Computed values

Within r²SCAN, TlIr2Sm5 (I4/mcm, no. 140) is found to have an atomic volume of 27 Å3/atom. A (101)-oriented surface of BiPd2Ba (Pnma, no. 62) was studied in r²SCAN, where its WF equals 2.8 eV. Within r2SCAN+U, FeCsO2 (Fd-3m, no. 227) is found to have a formation energy of -1.8 eV/atom. Within r2SCAN+rVV10, SiS2 (P2_1/c, no. 14) is found to have a crystal density of 2.23 g cm⁻³, a formation energy ΔEcp relative to the most competing phases of -460 meV/atom and a cohesion energy of 4.41 eV/atom. Experimentally, SiS2 (Ibam) has a cohesive energy of 4.21 eV per atom (heats of formation). Experimentally, SiS2 (orthorhombic, Ibam) has a density of 2.04 g/cm³. Within Boltzmann equation in PET-MAD, on a structure that the potential relaxed and DFT didn't, La2O2S (P-3m1) (temperature: 300) is found to have a wave-like tunneling fraction of κL at 300 K from the Boltzmann transport equation with a machine learning potential of 1.01 %, a four-phonon scattering rate normalized to the total rate for heat-carrying phonons at 300 K (BTE with MLP force constants) of 4.3 %, a MLIP-BTE mean free path Λ50 at 50% thermal conductivity accumulation at 300 K of 67.7 nm, an aa component of the lattice thermal conductivity tensor at 300 K (phonon Boltzmann equation, ML interatomic potential) of 9.86 W/mK, a b-axis lattice thermal conductivity at 300 K (machine-learned interatomic potential, phonon BTE) of 9.86 W/mK and a c-axis κ_lat at 300 K from Boltzmann transport with a machine-learned force field of 8.10 W/mK. Experiment gives it a thermal conductivity of 0.05 W/(cm K) (hexagonal, single crystal). kermesite (Sb2OS2) was studied in perturbation theory (r2SCAN), where its high-frequency dielectric constant used as input to AMSET equals 7.8. Ru2SrO6 (P-31m, no. 162) was studied in r²SCAN, where its crystal density equals 5.17 g cm⁻³, its formation energy ΔEcp relative to the most competing phases equals -46 meV/atom and its cohesion energy equals 5.16 eV/atom. Within r2SCAN+rVV10, Sn2AgSe3 (P-3m1, no. 164) is found to have an atomic volume of 24 Å3/atom. calcite-type FeBO3 was studied in r2SCAN+U, where its wavenumber of the softest optical phonon equals 222 cm-1. Bi4O7 (P-1, no. 2) was studied in HSE06, where its phonon thermal conductivity in the direction of highest conductivity at 300 K from HSE06 Boltzmann transport calculations equals 1.31 W/mK. Within r²SCAN, Co3Fe2Ge (P-3m1, no. 164) is found to have a shear modulus of 108 GPa and an elastic modulus of 276 GPa. Within r2SCAN, for the best-conducting or the mean polarisation, Pd8Mg (I4/mmm, no. 139) is found to have a lowest plasmon energy (best-conducting or mean polarization) of 7.45 eV. Within Meep, on r2SCAN with the gap of HSE06, Ta3K2Cl9 (C2/m, no. 12) is found to have an extinction ratio of the wire grid at 365 nm of 10.2 dB and a transmittance of the wire-grid polariser at a wavelength of 365 nm of 76 %. Within r²SCAN, the (100) surface of ZnAlAsS (Pmn21) is found to have a surface energy σ of 0.7 J m-2. Pb4SiS6 (Cc, no. 9) was studied in r2SCAN+rVV10, where its formation energy equals -0.7 eV/atom. Within r2SCAN, Reuss's bound at 300 K, AlMo2TiC2 MAX phase is found to have a bulk modulus (Reuss bound) at 300 K calculated with r²SCAN of 222.9 GPa. Within PBE0, of the electrons alone, at long wavelengths, thortveitite (Sc2Si2O7) is found to have a birefringence of 0.062 and a refractive index (RI) of 1.772. As measured, it has a refractive index of 1.756 (thortveitite, single crystal, at 589 nm, least principal value). Within r2SCAN with independent particles and HSE06's gap, at 450 nm, Ta3O7F (Cmm2, no. 35) (gap: HSE06, wavelength: 450, thickness: 500) is found to have a refractive index at 450 nm (for photon energies below the direct gap) of 2.243 and a birefringence at 450 nm (if below the direct band gap) of 0.405. A (100)-oriented surface of ZnAgSr3 (P2_1/m, no. 11) was studied in r²SCAN, where its WF equals 2.7 eV. CoSc3C4 (Immm, no. 71) was studied in G0W0 from r2SCAN, where its hot-electron lifetime at 2 eV (G0W0) equals 5.8 fs, its electron inelastic mean free path λ at 2 eV in the G0W0 approximation equals 2.01 nm, its electron inelastic mean free path λ at 5 eV in the G0W0 approximation equals 0.5 nm, its G0W0 hole lifetime at 2 eV equals 3.4 fs and its G0W0 hole inelastic mean free path at 2 eV equals 0.6 nm. Sr2P (Fd-3m) was studied in r²SCAN, where its formation energy equals -1.0 eV/atom. A (0001)-oriented surface of Mg6Li (P6_3/m, no. 176) was studied in r²SCAN, where its WF equals 3.9 eV. SnHf3N (Cmcm, no. 63) was studied in r²SCAN, where its width of the photon-energy range with indefinite permittivity equals 0.00 eV, its CIELAB chroma equals 8, its CIELAB lightness equals 75.5, its CIELAB red–green component equals 1, its b* color value (+ yellow, − blue) equals 8 and its minimum plasma energy over polarizations equals 2.27 eV. Within anisotropic Eliashberg theory in r2SCAN, Pd3Tm4Ge (Pmm2, no. 25) is found to have a Tc within anisotropic Migdal-Eliashberg theory at the r2SCAN level of 0.5 K. Within Boltzmann equation in r2SCAN+rVV10, with Au's mass set to 127.6, AuY4Te3 (R-3m, no. 166) (temperature: 300, mass of: Au, mass: 127.6) (remark: without scattering by electrons; metallic, and in good metals electrons carry most of the heat; the lattice part leaves out scattering by electrons, so may be too high) is found to have a κl,b (300 K, BTE, r2SCAN, mass substitution on one element) of 5.49 W/mK and a c-axis lattice thermal conductivity at 300 K from the Boltzmann transport equation in r2SCAN with the atomic mass of one element altered of 6.31 W/mK. Within r²SCAN, Ga4Co5Mn (P4/mmm, no. 123) is found to have a maximum atomic magnetic moment μ_max of 3.30 Bohr magnetons, a volume magnetization μ0M of 0.48 T, an absolute value of the spin polarization at EF of 11 % and an E(lowest non-FM order) − E(FM) of 6 meV per magnetic atom. LiCa2Nb3O10 (P21/c) was studied in r²SCAN, where its formation energy equals -3.0 eV/atom. Within r²SCAN, a (109)-oriented surface of Co4Fe5 (I4/mmm, no. 139) is found to have a WF of 4.9 eV. Within r²SCAN, ilmenite NbNaO3 (temperature: 300, carriers: holes, doping: 19) is found to have a hole drift mobility along the second-best axis at T = 300 K from AMSET of 5 cm² V⁻¹ s⁻¹, a Fröhlich scattering fraction for holes in the impurity-free crystal at 300 K of 85 %, a hole POP scattering rate at 300 K (undoped crystal) of 82.1 per ps, a μp from AMSET at 300 K and 10¹⁹ holes/cm³ of 3 cm² V⁻¹ s⁻¹, a hole conductivity σp from AMSET (10¹⁹ holes/cm³, 300 K) of 5 S/cm and a maximum p-type power factor along the best axis at 300 K from AMSET of 40.0 μW/(cm K²). SnZrTe4 (Cmc2_1, no. 36) was studied in r2SCAN+rVV10, where its lattice thermal cond. κ_latt ∥ b (T = 300 K, r2SCAN, Boltzmann eq.) equals 0.83 W/mK, its phonon mean free path at 50% cumulative lattice thermal conductivity at 300 K (BTE, r2SCAN) equals 45.6 nm and its four-phonon scattering fraction for heat-carrying modes at 300 K from the Boltzmann transport equation with r2SCAN equals 5.3 %. Within r2SCAN+rVV10, InZn2AgTe4 (I-4, no. 82) (temperature: 300) is found to have a r2SCAN-BTE phonon thermal conductivity at 300 K, maximised over all directions of 3.92 W/mK, an average LTC at 300 K excluding isotope scattering, from r2SCAN Boltzmann transport calculations of 3.82 W/mK, a four-phonon scattering fraction for heat-carrying modes at 300 K from the Boltzmann transport equation with r2SCAN of 22.6 %, a phonon mean free path at 50% cumulative lattice thermal conductivity at 300 K (BTE, r2SCAN) of 142.1 nm, a lattice thermal conductivity κa at 300 K from r2SCAN BTE calculations of 3.92 W/mK and a lattice thermal cond. κ_latt ∥ b (T = 300 K, r2SCAN, Boltzmann eq.) of 3.92 W/mK. A (100)-oriented surface of Ag2SiS3 (Cc, no. 9) was studied in r2SCAN+rVV10 (remark: perhaps lowered by a distortion), where its surface energy σ equals 0.6 J m-2.